First-principles data

Crystal	Symmetry	Functional	Result
Cs2TeOF4	Cmcm	r2SCAN	electric field gradient Vzz at F 9.10 ×10²¹ V/m²; quadrupole asymmetry parameter for fluorine 0.28
TaHI₆	P1̄, #2	r2SCAN+rVV10	electric field gradient Vzz at Ta 21.9 ×10²¹ V/m²; quadrupole asymmetry parameter for tantalum 0.08; Ta quadrupolar coupling constant CQ (absolute value) 1681 MHz; position of the highest-frequency peak in the tantalum NQR spectrum 360 MHz; electric field gradient Vzz at H 0.48 ×10²¹ V/m²; quadrupole asymmetry parameter for hydrogen 0.18
YMg5Cu2	Immm	r2SCAN	electric field gradient Vzz at Y 7.12 ×10²¹ V/m²; quadrupole asymmetry parameter for yttrium 0.35; electric field gradient Vzz at Cu 1.73 ×10²¹ V/m²; quadrupole asymmetry parameter for copper 0.24; Cu quadrupolar coupling constant CQ (absolute value) 9.22 MHz; position of the highest-frequency peak in the copper NQR spectrum 4.65 MHz
MgPt2Zn3Si2	P3m1	r2SCAN	electric field gradient Vzz at Mg -0.44 ×10²¹ V/m²; quadrupole asymmetry parameter for magnesium 0.00; Mg quadrupolar coupling constant CQ (absolute value) 2.12 MHz; position of the highest-frequency peak in the magnesium NQR spectrum 0.637 MHz
MnRh₃Ge₂	P6₃/mmc, #194	r2SCAN	electric field gradient Vzz at Mn -0.92 ×10²¹ V/m²; quadrupole asymmetry parameter for manganese 0.00; Mn quadrupolar coupling constant CQ (absolute value) 7.34 MHz; position of the highest-frequency peak in the manganese NQR spectrum 2.20 MHz; electric field gradient Vzz at Ge 9.21 ×10²¹ V/m²; quadrupole asymmetry parameter for germanium 0.00
KSrCuI4	P21/m	r2SCAN+rVV10	electric field gradient Vzz at K -0.71 ×10²¹ V/m²; quadrupole asymmetry parameter for potassium 0.49; K quadrupolar coupling constant CQ (absolute value) 1.04 MHz; position of the highest-frequency peak in the potassium NQR spectrum 0.539 MHz; electric field gradient Vzz at Sr 4.09 ×10²¹ V/m²; quadrupole asymmetry parameter for strontium 0.65
Na₅GaSn₂	P2₁/m, #11	r2SCAN	electric field gradient Vzz at Ga -16.0 ×10²¹ V/m²; quadrupole asymmetry parameter for gallium 0.03; Ga quadrupolar coupling constant CQ (absolute value) 66.0 MHz; position of the highest-frequency peak in the gallium NQR spectrum 33.0 MHz
Sr₂Au₆GaSn	Pmmn, #59	r2SCAN	electric field gradient Vzz at Sr -1.83 ×10²¹ V/m²; quadrupole asymmetry parameter for strontium 0.17; Sr quadrupolar coupling constant CQ (absolute value) 13.5 MHz; position of the highest-frequency peak in the strontium NQR spectrum 2.25 MHz; electric field gradient Vzz at Ga -3.10 ×10²¹ V/m²; quadrupole asymmetry parameter for gallium 0.92